First-principles data

According to GFN1-xTB (tight binding), monoclinic GaAlAsP in Pm (m/n superlattice, m = 3, n = 3) has a volume of 22 Å^3/atom. At the DFT (PBE) level, orthorhombic ZrMoGe<sub>2</sub>Si<sub>2</sub> in Amm2 shows a volume of 16 Å^3/atom. At the DFT (PBEsol) level, tetragonal ordered Mg<sub>0.5</sub>Cd<sub>0.5</sub>S in I-42d shows a volume of 24 Å^3/atom. At the PBE+D3(BJ) level, trigonal WMoSe<sub>2</sub>S<sub>2</sub> in P3m1 (m/n superlattice, m = 4, n = 4) shows a volume of 19 Å^3/atom.